V_Ga + 3H complex near the amorphous Al2O3/amorphous InGaZnO4 interface, 0.4 Å into the amorphous InGaZnO4 from interface 1
functional: TASK
remark: one site in one model; a metastable level in HSE06; includes a wider rearrangement of the stack; the same calculation in HSE06 missed its lab check
(+4/+3) charge transition level above the VBM of amorphous InGaZnO4: 1.60 eV
(+3/+2) charge transition level above the VBM of amorphous InGaZnO4: 0.20 eV

an O vacancy near the interface of amorphous SiO2 on amorphous InGaZnO4 (model 2), 0.5 Å into the amorphous SiO2 from interface 2
functional: TASK
remark: one site in one model; one charge is only metastable; includes a wider rearrangement of the stack; the same calculation in HSE06 missed its lab check
(+2/+1) charge transition level above the VBM of amorphous InGaZnO4: 2.55 eV